Simulation summary

[HSE] Ti adatom on free-standing monolayer TiS3 (remark: depends on the cell's size; the same atoms are lower as another defect; such values missed their lab check): E(+/0) - E_VBM = 0.53 eV, E_CBM - E(+/0) = 0.56 eV, vacuum-referenced (+1/0) charge transition level = -5.23 eV